First-principles data

crystal; case; theory; remark; result
amorphous SiO2 with 1.4 free OH per nm²; ligand transfer O* + Hacac → O-H* + acac*, which hands acac to a top Si atom (originally bonded to 4 O), 1.45 nm² cell; r²SCAN+rVV10; "one patch of a glass that a learned potential made; the site is in a strained three-membered ring; the surface is metastable, as it has a lower form"; "ZPE(TS) − ZPE(adsorbed state) -0.07 eV; zero-point vibrational energy correction to the TS energy, with separated reactants as the zero of energy -0.03 eV; zero-point energy contribution to the adsorption energy prior to reaction 0.04 eV; ZPVE correction to ΔE_rxn (product relative to separated reactants) 0.02 eV"
4H-SiC(0001) with a monolayer of OH (one on each top-layer Si); etch step (*C)3Si(OH) + H2O(g) → (*C)2Si(OH)2 + *CH (H2O breaking the Si-C back bond), 0.98 nm² surface cell; r²SCAN+rVV10; "on the hexagonally stacked one of this polytype's two terraces; the saddle covers only a later part of the step"; "ΔE_ZPE, adsorbed reactant to TS -0.09 eV; change in zero-point energy from the separated reactants to the transition state 0.02 eV"